crystal & symmetry & system & method & remark & result \\
\hline
TiWCr₂N₂ (titanium tungsten chromium nitride) & P4mm & oxygen on the nitrogen site (next to 1 Cr, 1 Ti and 4 W), 1 in every 8 substituted & DFT-HSE06 & - & density of states N(E) averaged over approximately EF ± 0.4 eV 0.301 states/eV per atom \\
Cr3Si-type PtV₃ & - & tungsten on the platinum site, 1 in every 8 substituted & rev-vdW-DF2 & - & density of states N(E) averaged over approximately EF ± 0.4 eV 1.113 states/eV per atom \\
Zr₄N (zirconium nitride) & Pm3̄m & neutral zirconium monovacancy (12-fold site), simulation box of 40 atoms & AM05 & - & density of states N(E) averaged over approximately EF ± 0.4 eV 0.871 states/eV per atom \\
Sn₅Se₇ (tin selenide) & C2/m & bismuth on the tin site (site 3 of 3), 20% Bi-doped & DFT (LDA) & - & density of states N(E) averaged over approximately EF ± 0.4 eV 0.333 states/eV per atom \\
Fe2Pd4Se3S & Cm & - & DFT-HSE06 & - & density of states N(E) averaged over approximately EF ± 0.4 eV 0.262 states/eV per atom \\
W₂FeB₂ (tungsten iron boride) & P4/mbm & copper on the iron site, 1 in every 6 substituted & DFT-PBEsol & - & density of states N(E) averaged over approximately EF ± 0.4 eV 0.518 states/eV per atom; spin polarization near EF -27.94 %; total spin moment per cell 7.803 μ_B; max. atomic spin moment ms 1.548 μ_B \\
Fe3CoNi12 & P4/mmm & Cu substituting for Ni (site 1 of 5), 8.33% Cu & TM & - & density of states N(E) averaged over approximately EF ± 0.4 eV 0.928 states/eV per atom; spin polarization near EF -66.17 %; total spin moment per cell 18.06 μ_B; max. atomic spin moment ms 2.935 μ_B \\
intermetallic Ti₂NbMo₅ & I4/mmm & tantalum on the niobium site, 1 in every 4 substituted & DFT-HSE06 & - & density of states N(E) averaged over approximately EF ± 0.4 eV 0.856 states/eV per atom \\
Sr2Pt3PdAl4 & P-4m2 & neutral Al vacancy (site 1 of 3), 30-atom cell & DFT-r2SCAN & - & density of states N(E) averaged over approximately EF ± 0.4 eV 0.438 states/eV per atom \\
Y₆C₂N & C2/m & neutral carbon monovacancy, simulation box of 36 atoms & r2SCAN+SOC & doubtful: the average over energy may be far from the value at the Fermi level itself, and can even change the other way & density of states N(E) averaged over approximately EF ± 0.4 eV 0.761 states/eV per atom \\
Nb₅Cu₄Si₄ (niobium copper silicide) & I4/m & gold on the copper site, 12.5% Au-doped & BEEF-vdW & - & density of states N(E) averaged over approximately EF ± 0.4 eV 0.357 states/eV per atom \\
intermetallic Fe₆PtPdNi₄ & P4mm & - & DFT-PBEsol & - & density of states N(E) averaged over approximately EF ± 0.4 eV 0.804 states/eV per atom; spin polarization near EF -43.16 %; isotropic shear modulus μ (Hill approximation) 105.6 GPa; VRH Young's modulus 272.5 GPa; elastic modulus C11 417.4 GPa; elastic modulus C12 74.07 GPa \\